Within r²SCAN, a substitutional carbon impurity at the oxygen site in ordered Hf0.5Zr0.5O2 (Pc) (on the O sublattice with 1 Hf and 2 Zr neighbours, average bond length 2.11 Å, total magnetization 1 μB for q = +1 and 0 μB for q = 0, in a metastable structure at q = +1) (remark: one charge is never the lowest (negative U); such barriers missed their lab check, and real ones can be far lower) is found to have a ΔE_b for electron capture, q = +1 (classical, from potential energy curves along the configuration coordinate) of 0.48 eV and a ΔE_b for e⁻ capture (Marcus), initial charge state +1 of 0.34 eV. Within HISS, a hydrogen interstitial defect neighboring a substitutional titanium impurity at the hafnium site in baddeleyite-type HfO2 (M_tot = 1 μ_B at q = 0, M_tot = 0 μ_B at q = -1, metastable state at q = 0) (remark: one charge is never the lowest (negative U); a lower electronic state was found; one vibration describes it poorly; the host also self-traps holes; such barriers missed their lab check, and real ones can be far lower) is found to have a classical activation energy for hole capture at charge -1, from the CC diagram of 0.84 eV and a nonradiative hole capture barrier in the Marcus approximation, charge state -1 before capture of 0.43 eV. A substitutional magnesium impurity at the silicon site neighboring a substitutional fluorine impurity at the oxygen site in alpha-quartz SiO2 (P3221) (N↑ − N↓ equivalent to 0 μB at q = +1 and 1 μB at q = 0) was studied in HSE (remark: it has rearranged away from the named sites; one vibration describes it poorly; from an extrapolated curve; such barriers missed their lab check, and real ones can be far lower), where its ΔE_b for electron capture, q = +1 (classical, from potential energy curves along the configuration coordinate) equals 0.10 eV and its classical activation energy for hole capture at charge 0, from the CC diagram equals 0.79 eV. Within r²SCAN, a substitutional cobalt impurity at the germanium site in rutile GeO2 (M_tot = 2 μ_B at q = -1, M_tot = 3 μ_B at q = -2, metastable state at q = -1) (remark: a lower electronic state was found; such barriers missed their lab check, and real ones can be far lower) is found to have a ΔE_b for electron capture, q = -1 (classical, from potential energy curves along the configuration coordinate) of 0.15 eV, a ΔE_b for e⁻ capture (Marcus), initial charge state -1 of 0.14 eV and a nonradiative hole capture barrier in the Marcus approximation, charge state -2 before capture of 0.46 eV. Within r²SCAN, Ni on Zr's site in monoclinic ZrO2 (P21/c) (net spin 1 μB at charge +1 and 2 μB at charge 0) (remark: the same atoms are lower as another defect; the spin is unsure; a lower electronic state was found; the host also self-traps holes; such barriers missed their lab check, and real ones can be far lower) is found to have a classical activation energy for hole capture at charge 0, from the CC diagram of 0.02 eV and a nonradiative hole capture barrier in the Marcus approximation, charge state 0 before capture of 0.02 eV. A substitutional aluminum impurity at the carbon site in 4H-SiC (P63mc) (h configuration on the C sublattice, M(q = +1) = 2 μ_B, M(q = 0) = 1 μ_B) was studied in r²SCAN (remark: the same atoms are lower as another defect; the spin is unsure; from an extrapolated curve; such barriers missed their lab check, and real ones can be far lower), where its ΔE_b for electron capture, q = +1 (classical, from potential energy curves along the configuration coordinate) equals 1.14 eV and its classical activation energy for hole capture at charge 0, from the CC diagram equals 0.35 eV. A missing oxygen atom neighboring a substitutional nitrogen impurity at the oxygen site in bixbyite In2O3 (M_tot = 1 μ_B at q = +2, M_tot = 0 μ_B at q = +1, metastable state at q = +2) was studied in r²SCAN (remark: one charge is never the lowest (negative U); the host also self-traps holes; such barriers missed their lab check, and real ones can be far lower), where its classical activation energy for hole capture at charge +1, from the CC diagram equals 0.07 eV. A substitutional tin impurity at the gallium site neighboring a substitutional sulfur impurity at the nitrogen site in wurtzite GaN (P63mc) (M_tot = 0 μ_B at q = +2, M_tot = 1 μ_B at q = +1, metastable state at q = +2) was studied in DD-r2SCAN (remark: the pair isn't bound at some charges; such barriers missed their lab check, and real ones can be far lower), where its classical activation energy for hole capture at charge +1, from the CC diagram equals 2.12 eV. Within r²SCAN, interstitial silicon neighboring a substitutional gold impurity in diamond cubic Si (Fd-3m) (M_tot = 1 μ_B at q = 0, M_tot = 0 μ_B at q = -1, metastable state at q = 0) (remark: it has rearranged away from the named sites; one charge is never the lowest (negative U); one vibration describes it poorly; such barriers missed their lab check, and real ones can be far lower) is found to have a ΔE_b for electron capture, q = 0 (classical, from potential energy curves along the configuration coordinate) of 0.00 eV. Os on Ga's site in beta-Ga2O3 (C2/m) (on the Ga site with 6 O neighbours at a mean 2.00 Å, net spin 3 μB at charge +2 and 2 μB at charge +1) was studied in HISS (remark: the host also self-traps holes; such barriers missed their lab check, and real ones can be far lower), where its classical activation energy for hole capture at charge +1, from the CC diagram equals 0.56 eV and its nonradiative hole capture barrier in the Marcus approximation, charge state +1 before capture equals 0.49 eV. A substitutional manganese impurity at the magnesium site in B1 MgO (N↑ − N↓ equivalent to 3 μB at q = +2 and 4 μB at q = +1) was studied in HSE (remark: the carrier changes its orbital on the way; from an extrapolated curve; such barriers missed their lab check, and real ones can be far lower), where its ΔE_b for electron capture, q = +2 (classical, from potential energy curves along the configuration coordinate) equals 1.86 eV. Within HISS, a substitutional cobalt impurity at the titanium site in anatase (TiO2) (M_tot = 3 μ_B at q = 0, M_tot = 4 μ_B at q = -1, metastable state at q = 0) (remark: the same atoms are lower as another defect; the carrier changes its orbital on the way; such barriers missed their lab check, and real ones can be far lower) is found to have a ΔE_b for electron capture, q = 0 (classical, from potential energy curves along the configuration coordinate) of 1.00 eV and a ΔE_b for e⁻ capture (Marcus), initial charge state 0 of 1.30 eV.